{"compound": "diamond cubic Si", "space_group": "Fd3̄m, #227", "system": "defect pair of substitutional Sb and Cl in an interstitial position, net magnetization 1 μB (q = +1), 0 μB (q = 0), metastable geometry for q = +1", "method": "r²SCAN", "remark": "it has rearranged away from the named sites; one charge is never the lowest (negative U); the pair isn't bound at some charges", "generalized coordinate change ΔQ, charge states +1/0 [amu^½ Å]": 3.43, "largest atomic displacement between the +1 and 0 charge states [Å]": 0.37}
{"compound": "beta-Ga₂O₃", "system": "Tc incorporated on the Ga sublattice, Ga site surrounded by 6 O atoms averaging 2.00 Å away, m_tot(q = +1) = 3 μB, m_tot(q = 0) = 2 μB", "method": "r²SCAN", "generalized coordinate change ΔQ, charge states +1/0 [amu^½ Å]": 1.34, "largest atomic displacement between the +1 and 0 charge states [Å]": 0.10}
{"compound": "zinc-blende SiGe", "space_group": "F4̄3m, #216", "system": "defect pair of C incorporated on the Si sublattice and a Si vacancy defect, ordered alloy, total magnetic moment 1 μB for q = +1 and 0 μB for q = 0", "method": "HSE06", "remark": "the same atoms are lower as another defect; the spin is unsure; may be a broken-symmetry spin state", "generalized coordinate change ΔQ, charge states +1/0 [amu^½ Å]": 4.54, "largest atomic displacement between the +1 and 0 charge states [Å]": 0.33}
{"compound": "monoclinic HfO₂", "system": "Mo incorporated on the Hf sublattice, M_tot = 0 μ_B at q = +2, M_tot = 1 μ_B at q = +1", "method": "r²SCAN", "generalized coordinate change ΔQ, charge states +2/+1 [amu^½ Å]": 1.64, "largest atomic displacement between the +2 and +1 charge states [Å]": 0.12}
{"compound": "ZB GaAs", "system": "Cr incorporated on the Ga sublattice, M_tot = 3 μ_B at q = 0, M_tot = 4 μ_B at q = -1", "method": "HISS", "generalized coordinate change ΔQ, charge states 0/-1 [amu^½ Å]": 2.52, "largest atomic displacement between the 0 and -1 charge states [Å]": 0.12}
{"compound": "α-Al2O3", "space_group": "R-3c", "system": "Os on Al's site, net spin 2 μB at charge +1 and 1 μB at charge 0", "method": "HSE06", "generalized coordinate change ΔQ, charge states +1/0 [amu^½ Å]": 0.96, "largest atomic displacement between the +1 and 0 charge states [Å]": 0.09}
{"compound": "beta-Si3N4", "space_group": "P63/m", "system": "Hf on Si's site, net spin 0 μB at charge 0 and 1 μB at charge -1", "method": "DD-r2SCAN", "generalized coordinate change ΔQ, charge states 0/-1 [amu^½ Å]": 2.46, "largest atomic displacement between the 0 and -1 charge states [Å]": 0.15}
{"compound": "quartz (SiO₂)", "space_group": "P3₂21, #154", "system": "defect pair of H in an interstitial position and an O self-interstitial, net magnetization 1 μB (q = 0), 0 μB (q = -1), metastable geometry for q = 0", "method": "DD-r2SCAN", "generalized coordinate change ΔQ, charge states 0/-1 [amu^½ Å]": 13.13, "largest atomic displacement between the 0 and -1 charge states [Å]": 2.40}
{"compound": "wurtzite GaN", "system": "Si incorporated on the N sublattice, M_tot = 0 μ_B at q = +3, M_tot = 1 μ_B at q = +2", "method": "DD-r2SCAN", "remark": "it has rearranged away from the named sites; one charge is never the lowest (negative U); the same atoms are lower as another defect", "generalized coordinate change ΔQ, charge states +3/+2 [amu^½ Å]": 2.82, "largest atomic displacement between the +3 and +2 charge states [Å]": 0.19}
{"compound": "4H-SiC", "system": "Cu incorporated on the Si sublattice, Si_h site, net magnetic moment 2 μB when the charge is -1 and 1 μB when it is -2", "method": "DD-r2SCAN", "generalized coordinate change ΔQ, charge states -1/-2 [amu^½ Å]": 0.74, "largest atomic displacement between the -1 and -2 charge states [Å]": 0.06}
{"compound": "w-AlN", "system": "N vacancy defect, M_tot = 0 μ_B at q = +1, M_tot = 1 μ_B at q = 0", "method": "HSE06", "generalized coordinate change ΔQ, charge states +1/0 [amu^½ Å]": 1.76, "largest atomic displacement between the +1 and 0 charge states [Å]": 0.14}
{"compound": "ZnGaInO₄", "space_group": "P2/m, #10", "system": "defect pair of Mg incorporated on the Zn sublattice and an O vacancy defect, ordered cation arrangement, O site bonded to 3 In and 1 Zn at 2.12 Å on average, net magnetization 0 μB (q = +2), 1 μB (q = +1)", "method": "HISS", "remark": "one charge is never the lowest (negative U); the pair isn't bound at some charges", "generalized coordinate change ΔQ, charge states +2/+1 [amu^½ Å]": 4.09, "largest atomic displacement between the +2 and +1 charge states [Å]": 0.21}
{"compound": "monoclinic ZrO₂", "space_group": "P2₁/c, #14", "system": "Re incorporated on the Zr sublattice, net magnetization 2 μB (q = -1), 1 μB (q = -2), metastable geometry for q = -2", "method": "HSE06", "remark": "one charge is never the lowest (negative U)", "generalized coordinate change ΔQ, charge states -1/-2 [amu^½ Å]": 5.27, "largest atomic displacement between the -1 and -2 charge states [Å]": 0.35}
{"compound": "diamond-cubic Ge", "space_group": "Fd-3m", "system": "Au on Ge's site, net spin 0 μB at charge -1 and 1 μB at charge -2", "method": "HISS", "remark": "the spin is unsure", "generalized coordinate change ΔQ, charge states -1/-2 [amu^½ Å]": 2.38, "largest atomic displacement between the -1 and -2 charge states [Å]": 0.09}